First-principles data

Q: What does PBE give for BaSrHfSnO6 (Pmmm) (+1.6% uniaxial strain along [010]) (remark: doubtful)?
A: The hole effective mass (harmonic mean over directions) is 1.215 m0.

Task: estimate the PBEsol result for LaYAl2O6 (I-42m, no. 121) (lattice parameters set to LaBiAl2O6 values) (remark: doubtful).
Answer: hole effective mass (harmonic mean over directions) 1.098 m0